Calculated properties

H2O adsorbed on a full inhibitor layer of butylphosphonic acid (bound by BuPO3H2 → PC4H10O3* + ½ H2; 5.4 per nm²) on bare Co(0001) (1.47 nm² cell) was studied in r2SCAN+rVV10 (remark: this method missed its lab check on layers' densities and losses), where its molecular adsorption energy (negative if bound) equals -0.27 eV.
The reaction N-H* + MoO2Cl2 → N-MoO2Cl* + HCl at a full inhibitor layer of aniline (bound by aniline + NH2* → C6H6N* + NH3; 3.8 per nm²), less one molecule per cell, on aminated (001) facet of monoclinic HfO$_{2}$ with bridge sites occupied by NH$_{2}$ at 3.8 groups/nm² and OH at 3.8 groups/nm² (1.06 nm² slab cell, gas phase at 10 Pa) was studied in transition-state theory on ωB97M-V//r2SCAN+rVV10 (remark: not checked against measurements; an unconfirmed saddle; the slab has a lower form; with estimated vibrations), where its log10 of the net rate per site in s⁻¹, ignoring competing reactions (250 °C) equals 4.2, its log10 of the net rate per site in s⁻¹, ignoring competing reactions (400 °C) equals 4.1 and its log10 of the net rate per site in s⁻¹, ignoring competing reactions (550 °C) equals 3.8.
The reaction HfCl4 → HfCl3* + Cl* at a full inhibitor layer of isopropanol (bound by iPrOH → C3H7O* + ½ H2; 3.8 per nm²) on bare Ru(0001) (1.57 nm² cell, gas at 10 Pa) was studied in transition-state theory on rev-vdW-DF2//r2SCAN+rVV10 (remark: not checked against measurements; from a constrained structure, not a true saddle; the inhibitors move aside, over an unknown barrier; the top may be a constrained point on the way into the layer; with estimated vibrations), where its log10 of the net rate per site in s⁻¹, ignoring competing reactions (250 °C) equals -1.6.
The reaction O-H* + Cu(dmap)2 → O-Cu(dmap)* + Hdmap (Cu(dmap)2 = bis(1-dimethylamino-2-propoxo)copper) at a full inhibitor layer of (dimethylamino)trimethylsilane (bound by SiMe3(NMe2) + H* → SiC3H9* + C2H7N; 2.8 per nm²) on non-crystalline SiO$_{2}$ with 4.1 surface OH groups per square nanometer (A = 1.45 nm² per cell) was studied in optB88-vdW//r2SCAN+rVV10 (remark: not checked against measurements; one patch of a glass that a learned potential made; the slab has a lower form), where its transition-state energy (relative to the separated reactants) equals 0.86 eV, its reaction energy (from the separated reactants to the adsorbed products) equals 0.65 eV and its reaction energy (from the separated reactants to the separated products) equals 1.16 eV.
Within transition-state theory on optB88-vdW//r2SCAN+rVV10, the reaction [C4H9S]* + Si(NCO)4 → NCO* + [C4H9S]Si(NCO)3 at a full inhibitor layer of butanethiol (bound by BuSH → C4H9S* + ½ H2; 5.9 per nm²), less one molecule per cell, on Mo (110), bare (1.54 nm² slab cell, gas phase at 10 Pa) (remark: not checked against measurements; from a constrained structure, not a true saddle; the separated products may be too high; the top may be a constrained point on the way into the layer; with estimated vibrations) is found to have a log10 of the net rate per site in s⁻¹, ignoring competing reactions (150 °C) of -14.6, a log10 of the net rate per site in s⁻¹, ignoring competing reactions (250 °C) of -13.0 and a log10 of the net rate per site in s⁻¹, ignoring competing reactions (350 °C) of -11.9.
The reaction [C8H17S]* + MoO2Cl2 → Cl* + [C8H17S]MoO2Cl at a full inhibitor layer of 1-octanethiol (bound by OctSH → C8H17S* + ½ H2; 5.6 per nm²) on clean TiN(100) surface (A = 1.78 nm² per cell) was studied in rev-vdW-DF2//r2SCAN+rVV10 (remark: not checked against measurements), where its reaction energy (from the separated reactants to the separated products) equals 1.55 eV.
Within transition-state theory on ωB97M-V//r2SCAN+rVV10, the reaction O-H* + Si(nPr)Cl3 → O-Si(nPr)Cl2* + HCl (Si(nPr)Cl3 = trichloro(propyl)silane) on non-crystalline Al$_{2}$O$_{3}$ with 7.2 surface OH groups per square nanometer (1.11 nm² slab cell, gas phase at 10 Pa) (remark: r2SCAN+rVV10 missed its lab check on sticking probabilities; a lower path may exist; an adduct forms first, over the path's highest saddle; one patch of a glass that a learned potential made; other bonds change too; the slab has a lower form) is found to have a log10 of the reaction probability per collision (250 °C) of -1.0.
The reaction MoCl5 → MoCl4* + Cl* at a full inhibitor layer of octylphosphonic acid (bound by OctPO3H2 → PC8H18O3* + ½ H2; 5.4 per nm²) on bare W(110) (1.48 nm² cell, gas at 10 Pa) was studied in transition-state theory on r2SCAN+rVV10 (remark: not checked against measurements; an inhibitor lifts off the surface, over an unknown barrier; each molecule is taken to wait as the bound ion; from a constrained structure, not a true saddle; includes a rearrangement of the surface; the adsorbed precursor is ionized, so this holds only at about one per cell; the inhibitors move aside, over an unknown barrier; the top may be a constrained point on the way into the layer; with estimated vibrations), where its Arrhenius activation energy of the reaction from the adsorbed state (400 °C) equals 2.19 eV, its log10 of the prefactor of the reaction from the adsorbed state in s⁻¹ (400 °C) equals 11.4 and its log10 of the rate constant of the reaction from the adsorbed state in s⁻¹ (400 °C) equals -5.0.
H2O adsorbed on a full inhibitor layer of butanoic acid (bound by nPrCOOH → C4H7O2* + ½ H2; 6.1 per nm²) on Cu (111), bare (1.48 nm² slab cell, gas phase at 10 Pa) was studied in transition-state theory on optB88-vdW//r2SCAN+rVV10 (remark: r2SCAN+rVV10 missed its lab check on layers' densities and losses; includes a rearrangement of the surface; may be too slow, as its settled product isn't used), where its log10 of the equilibrium fractional coverage by the intact molecule, ignoring reactions (250 °C) equals -6.7.
The reaction Hf(NMe2)4 → C8H23HfN4* + H* (by C-H scission, with the H going to the surface's N; Hf(NMe2)4 = tetrakis(dimethylamido)hafnium) on bare cubic TaN(100), distorted (1.54 nm² cell) was studied in optB88-vdW//r2SCAN+rVV10 (remark: r2SCAN+rVV10 missed its lab check on barriers; its electronic state is in doubt; the ideal slab's distortion is peculiar to this cell), where its transition-state energy (relative to the separated reactants) equals -2.38 eV.
The reaction Hf(NMe2)4 → Hf(NMe2)3* + NMe2* (Hf(NMe2)4 = tetrakis(dimethylamido)hafnium) at a full inhibitor layer of butanethiol (bound by BuSH + OH* → C4H9S* + H2O; 5.5 per nm²) on hydroxylated wurtzite ZnO(0001), with 5.6 bridging OH per nm² (1.44 nm² cell, gas at 10 Pa) was studied in transition-state theory on rev-vdW-DF2//r2SCAN+rVV10 (remark: not checked against measurements; from a constrained structure, not a true saddle; the polar slab has an unscreened field; with estimated vibrations), where its log10 of the rate constant of the reaction from the adsorbed state in s⁻¹ (250 °C) equals -94.0.